At the DFT (PBEsol) level, a (110) film of Mn2FeGa (about 8 Å thick, with Al for the outermost Ga) (remark: doubtful: the cells may be in different spin or electronic states, so their differences needn't come from the stated change) shows a N(E) within ~0.2 eV of E_F of 1.031 states/eV per atom, a spin polarisation in the vicinity of the Fermi level of 7.66 % and a highest spin moment of any atom of 3.068 Bohr magnetons. According to hybrid DFT (HSE06), the Pd8AuSn2(001) surface in Immm (film thickness 6.0 Å) has an electron work function of 4.92 eV. According to DFT (PBEsol), IrCo2Pt in R-3m (remark: without LO-TO splitting) has a highest phonon wavenumber at q = 0 (without LO–TO splitting) of 267 1/cm. According to PET-OMat-S (machine-learned potential), the neutral point defect V_Si (next to 4 Ge) in ordered Si0.5Ge0.25Sn0.25 in R3m (pure-element reservoirs, 32-atom supercell) has a formation enthalpy of 2.24 eV. According to hybrid DFT (HSE06), SnGe3PbC5 in R3m has a calculated E_gap of 0.00 eV. At the PET-OMat-S (machine-learned potential) level, the BaAgVTe3(010) surface in P21/m (film thickness 8.5 Å) shows a specific surface energy of 0.31 J m⁻². At the DFT (PBEsol) level, the neutral point defect V_Si (site 7 of 7) in ordered Sn0.5Si3.5C in Cm (pure-element reservoirs, 30-atom supercell) shows a formation enthalpy of 1.87 eV. According to r2SCAN+D3(BJ), a nanosheet of Hf2ZrS4Se2 in C2 (N = 2 layers) has a VBM depth below vacuum of 6.40 eV. According to DFT (r2SCAN), La substituting for Ca (next to 8 Ag) in Ca3Ag2Ga in P4/mmm (16.7% La) has a cell parameter a of 3.666 angstrom, a c lattice constant of 11.24 angstrom, a mean distance between the dopant and its 8 nearest neighbours of 3.244 angstrom and a relative change in mean atomic volume of 1.677 %. According to MS-PBEl, TiZr2TaSe8 in C2/m has a N(E) within ~0.4 eV of E_F of 0.345 states/eV per atom. According to DD-r2SCANH, the point defect Ta_Ti (site 3 of 3) in Na2Ti3O7-type Li2Ti3O7 (1 of 12 replaced) has a calculated highest occupied to lowest unoccupied eigenvalue gap of 0.000 eV. According to DFT (r2SCAN), the neutral point defect V_Nb in TiNb2Ge6 in C222 (36-atom host supercell) has a mean radial shift ⟨Δr⟩ of the defect's first neighbours (negative if inward) of -0.058 angstrom and a maximum change in position of a host atom of 0.149 angstrom. At the DFT (r2SCAN) level, ordered FeSi0.875Ge0.125 in R3 shows a heat of formation of -0.20 eV/atom. According to HLE17, the point defect Bi_S (site 2 of 6) in Mg3Cd4S6Se in Cm (1 of 12 replaced) has a total magnetic moment per cell of 1.004 Bohr magnetons and a highest spin moment of any atom of 0.396 Bohr magnetons. At the DFT (r2SCAN) level, CaCu6Sb4 in P3 shows a N(E) within ~0.4 eV of E_F of 0.358 states/eV per atom. At the PET-OMat-S (machine-learned potential) level, ZrNiSi in Imm2 (remark: without LO-TO splitting) shows a highest phonon wavenumber at q = 0 (without LO–TO splitting) of 396 1/cm.